When the (10-10) surface of Hf2ZrCN2 (P-3m1) (11.2 Å film) is calculated with PBEsol, the mean NN distance is 2.161 Å, the separation of the film's two opposite outermost atomic planes is 9.835 Å and the minimum nearest-neighbour distance is 2.017 Å.
When Mo2WGeSi5 (Cm, No. 8) is calculated with rSCAN (remark: doubtful: it includes the strain energy of another functional's geometry), the formation energy referenced to the Cm phases of W3GeSi5 and Mo3GeSi5 is -4.060 meV atom⁻¹.
We ran PBEsol on the (100) surface plane of Ge5C (I-4m2, No. 119) (d_slab = 7.5 Å, hydrogen termination) (remark: doubtful) and found that its electron work function is 3.8 eV.
When the (110) surface of TiSnTe4 (Imma) (11.4 Å film) is calculated with AM05 (remark: doubtful: it includes the strain energy of another functional's geometry), the surface energy is 0.2 J/m².
When a sheet of Pt2S2SeTe (P3m1) (1 layer) is calculated with PBE+D3(BJ), the cleavage energy Ecl is 0.8 J/m².
We ran r2SCAN on SnPbGe2Se4 (P4/mmm, No. 123) and found that its cell volume per atom is 26 Å^3/atom.
When Ge on the N site in cubic Hf3N4 (I-43d, No. 220) (1-in-16 replacement) is calculated with r2SCAN, the cell length a is 6.801 Å, the ⟨dNN⟩ (dopant site, 9-fold coordination) is 2.549 Å and the relative change in volume per atom is 5.215 %.
We ran PBE on BaSrRuSnO6 (I-4) and found that its cell volume per atom is 14 Å^3/atom.
When La on the Ca site in novgorodovaite (CaCH2O3Cl) (1-in-4 replacement) is calculated with r2SCAN, the calculated largest energy gap near the Fermi level is 3.289 eV and the calculated HOMO-LUMO gap is 0.478 eV.
When a neutral Co-on-Ni antisite in CoNiCu4 (R-3m) (24-atom cell, from the pure elements) is calculated with PET-OMat-S (machine-learned potential), the defect formation enthalpy ΔHf is 0.7 eV.
We ran PBE on the neutral Cl vacancy in Mg2CdPI2Cl (P4/mmm, No. 123) (28 atoms per supercell) and found that its mean outward relaxation of the nearest neighbours around the defect is 0.349 Å and its maximum host-atom displacement is 0.349 Å.
When a sheet of SnPb3Te2Se2 is calculated with PET-OMat-S (machine-learned potential), the ω_max(Γ) of the simulation cell is 167.0 cm-1.
We ran r2SCAN+D3(BJ)-ATM on ZrSn2S5Se (P3m1, No. 156) and found that its calculated largest energy gap near the Fermi level is 1.019 eV and its calculated HOMO-LUMO gap is 1.019 eV.
We ran SevenNet-0 (machine-learned potential) on a sheet of SnGeBi2Sb2Te8 and found that its ΔHf is -0.2 eV/atom.
We ran PBEsol on a neutral H interstitial in C (I41/amd) (under -1% of biaxial strain in the (001) plane, 32-atom cell, from the pure elements) and found that its defect formation enthalpy ΔHf is 5.4 eV.
We ran SevenNet-0 (machine-learned potential) on Ti6CN5 (C2/m, No. 12) and found that its ΔHf is -1.7 eV/atom.
When CdI2-type TiTe2 is calculated with vdW-DF-cx, the density of states within about 0.4 eV of the Fermi energy is 0.533 states/eV per atom.
When Ti4CN (Cmmm, No. 65) is calculated with PBEsol, the cell length a is 6.985 Å, the unit cell dimension b is 6.988 Å and the length of lattice vector c is 3.057 Å.
We ran PBE on the (010) surface plane of Co4HfZrSi4 (C2/m, No. 12) (thickness t = 3.7 Å) and found that its density of states within about 0.2 eV of the Fermi energy is 0.884 states/eV per atom.
We ran rev-vdW-DF2 on SnGeSi6O16 (C2/m, No. 12) and found that its formation energy referenced to the C2/m phases of SnSi3O8 and GeSi3O8 is 10.30 meV atom⁻¹.
We ran MACE-MPA-0 (machine-learned potential) on Ni2InSb (Pmn2_1, No. 31) and found that its lowest q = 0 optical phonon frequency ν_opt (minus sign if imaginary) is 80.32 cm-1.
We ran PBEsol+D3 on MgCd2Hg3S6 (Cm) and found that its calculated largest energy gap near the Fermi level is 0.490 eV and its calculated HOMO-LUMO gap is 0.490 eV.
We ran MEAM (force field) on the (311) surface plane of CoCu2 (Fm-3m, No. 225) (thickness t = 6.6 Å) and found that its surface energy is 0.0 J/m².
We ran PBE on SrAl2Ga2 (I4/mmm, No. 139) and found that its density of states within about 0.4 eV of the Fermi energy is 0.313 states/eV per atom.